Computed values

When the (010) surface plane of orthorhombic ordered MgS₀.₂Se₀.₈ in Immm, no. 71 (slab thickness = 8.1 Å) is calculated with HLE17, the ionization energy is 6.47 eV.

We ran r2SCAN on the (101) surface plane of tetragonal cesium hydrosulfide in I4/m, no. 87 (slab thickness = 6.0 Å) and found that its ionization energy is 4.68 eV.

When the (010) surface plane of monoclinic RuBa₂O₂Se₂ in C2/m, no. 12 (slab thickness = 8.0 Å) is calculated with r2SCAN, the ionization energy is 3.26 eV.

When the (100) surface of AgCuAl2Se4 in I-42m (8.4 Å film) is calculated with HISS+SOC, the ionization energy is 6.49 eV.

When a sheet of HfTiS2Se2 in C2/m (2 layers) is calculated with r2SCAN+D3(BJ), the ionization energy is 5.84 eV.

We ran r2SCAN on the (110) surface plane of monoclinic PbBa₄At₄ in C2/m, no. 12 (slab thickness = 9.6 Å) and found that its ionization energy is 3.02 eV.

We ran PBEsol+D3 on the (010) surface plane of orthorhombic La₂OS₂ in Cmc2₁, no. 36 (slab thickness = 22.9 Å) and found that its ionization energy is 4.43 eV.

When a neutral hydrogen vacancy in a sheet of YHBrI (supercell of 36 atoms) is calculated with PBEsol (remark: doubtful), the ionization energy is 3.98 eV.

When the (100) surface of Al5P2As3 in C2 (8.8 Å film) is calculated with r2SCAN+D4, the ionization energy is 5.10 eV.

We ran LDA on a slab cut parallel to the (100) plane of TlHBr₂ (film thickness ~7 Å, plane indexed on the ordered lattice) and found that its ionization energy is 6.28 eV.

We ran HISS+SOC on the (010) surface of Pb2CdSeTe2 in Imm2 (12.4 Å film) (remark: doubtful: this k-mesh is coarse for a metal) and found that its ionization energy is 4.66 eV.

We ran PBEsol on the (10-10) surface plane of B8 barium oxide (slab thickness = 13.0 Å) and found that its ionization energy is 1.89 eV. In experiments on BaO (Fm-3m), the ionisation energy is 5 eV (photoemission threshold).

We ran PBEsol on the (11-20) surface plane of trigonal PtRuBaO₆ in P312, no. 149 (slab thickness = 10.5 Å) and found that its ionization energy is 5.48 eV.

We ran PBEsol on the (11-20) surface plane of rhombohedral ordered In₀.₆Ga₀.₄As₀.₄Sb₀.₆ in R3m, no. 160 (slab thickness = 4.4 Å) and found that its ionization energy is 4.94 eV.

We ran AM05 on a slab cut parallel to the (010) plane of Al₂GaN₃ (~14 Å slab cut parallel to the {110} planes of the cubic parent structure) and found that its ionization energy is 5.67 eV.

We ran LDA on the (110) surface plane of tetragonal ordered Sr₀.₈Ca₀.₂Te in I4/mmm, no. 139 (slab thickness = 6.6 Å) and found that its ionization energy is 4.78 eV.